With DFT-PBEsol, we obtain for monoclinic Ag$_{4}$SnSiS$_{2}$Te$_{4}$ [Cm, no. 8] a ΔH$_{mix}$ relative to Ag$_{2}$SnSTe$_{2}$ (Cmc21) and Ag$_{2}$SiSTe$_{2}$ (Cmc21) of -4.859 meV/atom. With DFT-HSE06, we obtain for tetragonal manganese silicide MnSi$_{2}$ [I4/mmm, no. 139] a magnetic moment per atom of 0.33 μ_B/atom. With rMS-RPBEl, we obtain for the (11$\bar{2}$0) facet of trigonal HfTaSi$_{2}$C$_{4}$ [P3m1, no. 156] (8.1 Å film) a WF of 3.18 eV. Calculations on the (11$\bar{2}$0) facet of trigonal barium iridium aluminum oxide BaIrAlO$_{6}$ [P312, no. 149] (7.6 Å film) with DFT-r2SCAN yield a conduction band minimum below the vacuum level of 5.80 eV. With DFT-r2SCAN, we obtain for the (3 1 1) facet of fcc Pt (5.9 Å film) a WF of 5.99 eV. Experimentally, Pt (fcc (A1), Fm-3m) has a work function of 5.3 eV (thermionic). Calculations on $\mathrm{V_{Cr}}^{0}$ (site 4 of 4) in monoclinic potassium chromium sulfide KCr$_{3}$S$_{5}$ [C2/m, no. 12] (36-atom cell) with TASK (remark: not the ground state) yield a total spin moment per cell of 30 μ_B and a maximum site-projected spin moment of 3.320 μ_B. Calculations on a sheet of monoclinic BiIn$_{2}$SbTe$_{6}$ [Pm, no. 6] (1 layer) with DFT (LDA) (remark: doubtful) yield a conduction band minimum below the vacuum level of 4.96 eV. With mBEEF, we obtain for YSi3 [I4/mmm] a DOS within ~0.4 eV of E$_{F}$ of 0.335 states/eV per atom.